KLaSn2O6 in P4/mmm ((001) plane strained biaxially by +0.8%) was studied in PBEsol, where its computed smallest valence-to-conduction band gap at the same k-point equals 2.009 eV. Within HSEsol, a 2D form of SnO is found to have a conduction band minimum below the vacuum level of 2.19 eV. C16 Zr2Ni in I4/mcm ((001) plane strained biaxially by +3%) was studied in PBE, where its density of states within about 0.2 eV of the Fermi energy equals 1.211 states/eV per atom, its strain energy per atom equals 18.31 meV per atom and its mean biaxial stress (tension positive) equals 5.063 GPa. Within PBEsol, Sc2O3 in R3m (+1.2% uniaxial strain along [11-20]) (remark: doubtful) is found to have an effective mass of electrons of 0.88 m0. ThPdSn in F-43m was studied in AM05, where its Hill-averaged shear modulus G_H equals 45.09 GPa, its Hill Young's modulus E_H equals 118.8 GPa, its elastic stiffness coefficient c11 equals 186.1 GPa, its elastic stiffness coefficient c12 equals 69.17 GPa and its elastic stiffness coefficient c44 equals 37.87 GPa. Within PBE, YGa2N3 in P-3m1 is found to have an elastic stiffness coefficient c13 of 81.10 GPa, an elastic stiffness coefficient c33 of 366.4 GPa, an elastic stiffness coefficient c44 of 73.96 GPa, a ν (Hill average) of 0.317, a speed of sound (longitudinal, polycrystalline) of 6.461 km s⁻¹ and a polycrystalline shear wave velocity of 3.346 km s⁻¹. Within LDA, YMoSe3 in P3m1 (uniaxial strain ∥ [11-20]: +0.75%) is found to have a magnetization M of 0.00 μB/atom. BaCaTi2O6 in Imm2 (uniaxially strained by -3% along [100], zero transverse strain) was studied in SevenNet-0 (machine-learned potential), where its strain energy per atom equals 8.193 meV per atom and its uniaxial stress (tension positive) equals -7.040 GPa. Within AM05, Li2PBiO6 in R3 is found to have an atomic volume of 10.5 A^3/atom. Within r2SCAN, CoIrNi2Si8 in R-3m (uniaxial strain ∥ [0001]: +2%) (remark: doubtful: it includes the strain energy of another functional's geometry) is found to have a strain energy per atom of 3.829 meV per atom. Within PW91, Ga2NP in P3m1 is found to have a density of states within about 0.2 eV of the Fermi energy of 0.081 states/eV per atom. MnCoNi2 in Pmmm was studied in SevenNet-l3i5 (machine-learned potential), where its atomic volume equals 11.3 A^3/atom.